| compound | space group | case | functional | remark | result |
|---|---|---|---|---|---|
| hexagonal La2O3 | P-3m1 | Zr migration by the interstitial mechanism, path: the lowest for long-range travel within one plane, charge +2 | DFT (PBEsol) | a rival form or path lies close; the supercell may bias an open shell's anisotropy; not checked against measurements | slope of migration energy vs. tensile biaxial strain in the (001) plane 288 meV/%; minimum strain derivative of the migration barrier over orientations, uniaxial stress along [100] (tensile strain positive) 13 meV/%; upper limit over orientations of the slope of hopping barrier versus tensile strain, uniaxial loading along [100] 87 meV/% |
| MgO | - | diffusion of interstitial iron, path: the lowest for long-range travel, charge +2 | HSE06 hybrid DFT | a rival form or path lies close; the supercell may bias an open shell's anisotropy; not checked against measurements | dE_m/dε for in-plane biaxial strain, (001) plane (ε > 0 in tension, min. over orientations) -151 meV/%; highest slope of migration energy vs. tensile biaxial strain in the (001) plane among hop orientations 62 meV/%; minimum strain derivative of the migration barrier over orientations, uniaxial stress along [110] (tensile strain positive) -72 meV/%; upper limit over orientations of the slope of hopping barrier versus tensile strain, uniaxial loading along [110] 31 meV/% |
| quartz-type GeO<sub>2</sub> | - | diffusion of interstitial ruthenium, path: the lowest for long-range travel along one line, charge +1 | r2SCAN meta-GGA | the supercell may bias an open shell's anisotropy; not checked against measurements | slope of migration energy vs. tensile biaxial strain in the (001) plane -44 meV/%; minimum strain derivative of the migration barrier over orientations, uniaxial stress along [100] (tensile strain positive) -53 meV/%; upper limit over orientations of the slope of hopping barrier versus tensile strain, uniaxial loading along [100] 6 meV/% |
| GaN | - | diffusion of interstitial molybdenum, path: the lowest for long-range travel within one plane, charge +3 | DD-r2SCAN | a change of spin could lower the barrier; the supercell may bias an open shell's anisotropy; a doubtful electronic state; not checked against measurements | slope of migration energy vs. tensile biaxial strain in the (001) plane -8 meV/%; minimum strain derivative of the migration barrier over orientations, uniaxial stress along [100] (tensile strain positive) -11 meV/%; upper limit over orientations of the slope of hopping barrier versus tensile strain, uniaxial loading along [100] 2 meV/% |